First-principles data

## AgCdInSe3 (Cm), Al substituting for Cd, 1 in 6
PET-OMat-S+D3(BJ) (machine-learned potential) results
substitution energy: -0.43 eV

## triclinic Cd1 Ge2 O5 (P-1, No. 2)
r2SCAN+D3(BJ)-ATM results
formation energy: -1.74 eV/atom

## monoclinic gadolinium disulfide (001) (P21/c, No. 14), 11.6 Å thick film
PBEsol results
surface energy: 0.91 J/m2

## Sc5Bi4Te (I4/m), (110) surface, 13.2 Å film
HSE06 results
work function: 3.74 eV

## tetragonal Cu1 Ni4 (110) (I4/m, No. 87), 3.9 Å thick film
HSE12s results
calculated band gap: 0.00 eV

## monoclinic Al3 Ga1 In2 P6 (C2, No. 5), neutral P vacancy (V_P) (next to 2 Al and 2 In), 36 atoms per supercell
PBEsol results
remark: doubtful: the moment doesn't fit the electron count, so bands are partly filled on this k-mesh
net spin moment of the cell: 0.833 μB
largest spin moment on one atom: 0.079 μB

## Mg3La3AuIn2 (P-62m)
r2SCAN results
calculated band gap: 0.00 eV

## cubic Ag1 Co4 Mn1 Se8 (F-43m, No. 216)
sX-LDA results
calculated band gap: 0.00 eV